the reaction Ru(CH2CHCHCH2)(CO)3(g) + 0.6136 chd(g) → Ru(s) + 21/22 C6H6(g) + 19/22 CH2CHCHCH2(g) + 3/2 CO2(g), chd: 1,3-cyclohexadiene | rev-vdW-DF2 (remark: this method missed its lab check, putting depositions too far uphill) | electronic contribution to the reaction energy: -1.11 eV | reaction free energy ΔG(T = 200 °C, p$_{i}$ = 1 bar for each gas): -2.08 eV | reaction free energy ΔG(T = 300 °C, p$_{i}$ = 1 bar for each gas): -2.28 eV | reaction free energy ΔG(T = 400 °C, p$_{i}$ = 1 bar for each gas): -2.47 eV